perovskite SrTiO3 with 1 Hf for Ti in 4 formula units, (111) film at 0% biaxial strain, space group P1 by r2SCAN+rVV10 (remark: not checked against measurements; for one orientation of the dopants) → ⟨Sr–X⟩ bond length 2.737 angstrom, shortest bond distance involving strontium 2.548 angstrom, effective coordination number (ECoN) of Sr 10.7, largest Sr displacement magnitude u_max from ideal positions 0.11 angstrom, ⟨Hf–X⟩ bond length 2.055 angstrom, shortest bond distance involving hafnium 2.044 angstrom
perovskite SrTiO3 with 1 La for Sr and 1 N for O in 4 formula units, lowest arrangement found, stress-free, space group P1 by r2SCAN+rVV10 (remark: not checked against measurements) → ⟨Sr–X⟩ bond length 2.724 angstrom, shortest bond distance involving strontium 2.535 angstrom, effective coordination number (ECoN) of Sr 10.8, largest Sr displacement magnitude u_max from ideal positions 0.05 angstrom, ⟨La–X⟩ bond length 2.655 angstrom, shortest bond distance involving lanthanum 2.512 angstrom
SrTiO3-based perovskite alloy with 1 La on the Sr sublattice and 1 Al on the Ti sublattice per 4 formula units, lowest-energy configuration found, (001) film coherently strained to SrMoO3, space group P1 by r2SCAN+rVV10 (remark: not checked against measurements; for one orientation of the dopants) → ⟨Sr–X⟩ bond length 2.745 angstrom, shortest bond distance involving strontium 2.595 angstrom, effective coordination number (ECoN) of Sr 11.3, largest Sr displacement magnitude u_max from ideal positions 0.08 angstrom, ⟨La–X⟩ bond length 2.677 angstrom, shortest bond distance involving lanthanum 2.541 angstrom
SrHfO3-based perovskite alloy with 1 Mg on the Hf sublattice and 2 La on the Sr sublattice per 8 formula units, lowest-energy configuration found, zero stress, space group P1 by r2SCAN+rVV10 (remark: not checked against measurements) → ⟨Sr–X⟩ bond length 2.670 angstrom, shortest bond distance involving strontium 2.470 angstrom, effective coordination number (ECoN) of Sr 7.8, largest Sr displacement magnitude u_max from ideal positions 0.28 angstrom, ⟨La–X⟩ bond length 2.565 angstrom, shortest bond distance involving lanthanum 2.375 angstrom
Ba-substituted perovskite SrHfO3 (4 Ba on Sr sites per 8 formula units), one quasi-random cell, stress-free, space group Pmm2 by r2SCAN+rVV10 (remark: not checked against measurements) → ⟨Sr–X⟩ bond length 2.798 angstrom, shortest bond distance involving strontium 2.594 angstrom, effective coordination number (ECoN) of Sr 9.8, largest Sr displacement magnitude u_max from ideal positions 0.09 angstrom, ⟨Ba–X⟩ bond length 2.883 angstrom, shortest bond distance involving barium 2.708 angstrom
RP Sr3Ti2O7, epitaxial (001) film, -1% in-plane biaxial strain, I4/mmm symmetry by r2SCAN+rVV10 (remark: not checked against measurements) → ⟨Sr–X⟩ bond length 2.681 angstrom, shortest bond distance involving strontium 2.480 angstrom, effective coordination number (ECoN) of Sr 9.8, largest Sr displacement magnitude u_max from ideal positions 0.03 angstrom, ⟨Ti–X⟩ bond length 1.941 angstrom, shortest bond distance involving titanium 1.926 angstrom
defect-pyrochlore-type SrCeO3, stress-free, space group Cm by r2SCAN+rVV10 (remark: not checked against measurements; the defect-pyrochlore cell is probably only metastable; the defect-pyrochlore cell is partly reconstructed; the defect-pyrochlore cell's phonons weren't tested) → ⟨Sr–X⟩ bond length 2.492 angstrom, effective coordination number (ECoN) of Sr 5.6, ⟨Ce–X⟩ bond length 2.271 angstrom, effective coordination number (ECoN) of Ce 5.9
Ba-substituted perovskite SrTiO3 (4 Ba on Sr sites per 8 formula units), one quasi-random cell, (001) film clamped to the lattice of SrRuO3, space group P42mc by r2SCAN+rVV10 (remark: not checked against measurements; for one orientation of the dopants) → ⟨Sr–X⟩ bond length 2.753 angstrom, shortest bond distance involving strontium 2.680 angstrom, effective coordination number (ECoN) of Sr 11.7, largest Sr displacement magnitude u_max from ideal positions 0.13 angstrom, ⟨Ba–X⟩ bond length 2.809 angstrom, shortest bond distance involving barium 2.743 angstrom
perovskite polymorph of SrTiO3, epitaxial (110) film at +1% misfit strain, monoclinic Cc by r2SCAN+rVV10 (remark: not checked against measurements; its symmetry isn't settled) → ⟨Sr–X⟩ bond length 2.752 angstrom, shortest bond distance involving strontium 2.639 angstrom, effective coordination number (ECoN) of Sr 11.6, largest Sr displacement magnitude u_max from ideal positions 0.08 angstrom, ⟨Ti–X⟩ bond length 1.952 angstrom, shortest bond distance involving titanium 1.879 angstrom
RP Sr2TiO4, epitaxial (001) film, 0% in-plane biaxial strain, I4/mmm symmetry by r2SCAN+rVV10 (remark: not checked against measurements) → ⟨Sr–X⟩ bond length 2.661 angstrom, shortest bond distance involving strontium 2.466 angstrom, effective coordination number (ECoN) of Sr 8.7, largest Sr displacement magnitude u_max from ideal positions 0.04 angstrom, ⟨Ti–X⟩ bond length 1.952 angstrom, shortest bond distance involving titanium 1.938 angstrom
perovskite SrSnO3, (001) film at -2% biaxial strain, space group P21/m by r2SCAN+rVV10 (remark: not checked against measurements) → ⟨Sr–X⟩ bond length 2.656 angstrom, shortest bond distance involving strontium 2.468 angstrom, effective coordination number (ECoN) of Sr 8.4, largest Sr displacement magnitude u_max from ideal positions 0.13 angstrom, ⟨Sn–X⟩ bond length 2.041 angstrom, shortest bond distance involving tin 2.022 angstrom